First-principles data

At the r2SCAN+U level, tetragonal FeRh₂O₆ (space group P4₂/mnm) shows a heat of formation of -1.1 eV/atom.